Simulation summary

At the SevenNet-0 (machine-learned potential) level, Ru4NiPt3P4 [P-43m] shows a formation energy per atom of -0.48 eV atom⁻¹.

At the optPBE-vdW level, Sc2Se3 [R-3m] shows a stiffness matrix element C13 of 10.34 GPa, a stiffness matrix element C33 of 36.36 GPa, a stiffness matrix element C44 of 8.14 GPa and a polycrystalline Poisson's ratio ν (Hill average) of 0.256.

According to HSE, Ti2S [P63/mmc] has a lowest q = 0 optical phonon frequency ν_opt (minus sign if imaginary) of 125.5 1/cm.

At the r2SCAN50 level, MgSO4 [Cmcm] shows a calculated minimum direct band gap of 11.66 eV.

According to GGA-PBEsol, Nb4V2Cu3Au [Amm2] (remark: doubtful: it relaxed to a cell whose proportions differ from the given one's by over 8%) has a DOS within ~0.4 eV of EF of 0.685 states/eV per atom, a Voigt–Reuss–Hill shear modulus of 57.17 GPa, a modulus of elasticity (Hill average) of 155.7 GPa, a mixing energy relative to Nb2VAu2 and Nb2VCu2 in the I4/mmm structure of -1.656 meV atom⁻¹, a polycrystalline Poisson's ratio ν (Hill average) of 0.362 and a vL (polycrystal) of 5.240 km/s.

When RbCl (Fm-3m) is measured, the band gap is 8.3 eV. At the HSE level, rock salt RbCl shows a calculated band gap Eg of 6.17 eV.

Experimentally, YVO4 (zircon, I41/amd) has a density of 4.25 g/cm³ (calculated from X-ray cell). At the r²SCAN level, YVO4 [Cmcm] shows a crystallographic density Dx of 3.784 g/cm3, a nearest-neighbor distance averaged over all atoms of 1.794 Å, an a-axis length of 5.781 Å, a cell parameter along the b axis of 8.639 Å, a c-axis lattice parameter of 7.165 Å and an average nearest-neighbor distance at the 6-coordinate Y site of 2.278 Å.

According to HSE, TaHfMo2P4 [Pmm2] has a ΘD (elastic) of 510.7 K.

According to AM05, Ni5ZnSe [P4/mmm] (remark: doubtful: the average over energy may be far from the value at the Fermi level itself, and can even change the other way) has a DOS within ~0.2 eV of EF of 0.428 states/eV per atom.

According to revTPSS, Ru2CO [R3m] (remark: doubtful: the gap is so narrow that the bands may be crossed or inverted) has a calculated band gap Eg of 0.08 eV.

At the AM05 level, ordered NaCuSe0.5Te0.5 [P-6m2] shows a calculated band gap Eg of 0.00 eV.

At the PET-OMat-S (machine-learned potential) level, YAlF6 [Fm-3m] (-1.5% biaxial strain in the (001) plane) shows an elastic strain energy of 6.091 meV atom⁻¹ and an average in-plane normal stress (+ tensile, − compressive) of -4.202 GPa.